3C-silicon carbide (space group F-43m), Nb incorporated on the Si sublattice, charge +1, no free-carrier scattering by HSE06 (partly with r2SCAN force constants) + T-matrix and Boltzmann transport (remark: the same calculation in r2SCAN missed its lab check on dopants that give free carriers; the defect's scattering is probably a little low; may not be converged in the phonon mesh; rough, as it's largely extrapolated to long waves; from a small supercell, whose images affect the defect strongly) → lattice thermal conductivity (LTC) with 1 × 10^21 defects/cm^3 at T = 300 K 77.6 W/m-K